compound	symmetry	method	calculated smallest direct gap [eV]	measured
CaTiO3	No. 38	GW (G₀W₀@PBE)	4.752	CaTiO3 (orthorhombic perovskite, Pnma): smallest direct gap = 3.5 eV (Gamma-Gamma, approximate)
GeSiO4	No. 5	HSE06@PBE	6.056	-